{"formula": "amorphous SiO2 with 4.1 OH per nm²", "case": "band of the bend of OH bonded to Hf and Si (one mode per cell) at the reacting site after the step O-H* + O-Hf(OMe)3* → (O)2Hf(OMe)2* + MeOH (earlier: Hf(OMe)4 monomer binds at O-H and loses OMe as MeOH), 1.5 nm² cell", "xc": "r²SCAN+rVV10", "remark": "such values missed their lab check in r2SCAN+rVV10; one small patch, and a learned potential made the glass; the product may have lower forms", "harmonic vibrational frequency [cm-1]": 1071}
{"formula": "monoclinic HfO2", "sg": "P21/c", "case": "Al on Hf's site next to S on O's site, charge +3, at a 3-fold site of O, C1 symmetry, local vibrational mode: the 2nd highest of 2, mainly a stretch of O-S", "xc": "HSE06 at r²SCAN's lattice", "remark": "its lab check passed, but had no case like this; may lie within the host's longitudinal optical band", "harmonic frequency [cm-1]": 893}